DFT results

## La5FeAg2(010) surface in Pbam, 12.2 Å thin film
MS-PBEl results
DOS near EF (about ±0.2 eV): 0.910 states/eV per atom

## Ti2Ru4SnGe in P4/mmm
PET-MAD-S 1.6 (machine-learned potential) results
V/N: 14.6 Å3/atom

## RuPN in Pmn21
DFT (r2SCAN) results
remark: doubtful
energy relative to the composition-weighted average of RuN2 and RuP2 in their Pnnm forms: -66.23 meV/atom

## Nb4W3 in R-3m, Mo-for-Nb substitution (next to 5 Nb and 3 W), 1/16 substitution
DFT (r2SCAN) results
DOS near EF (about ±0.4 eV): 0.761 states/eV per atom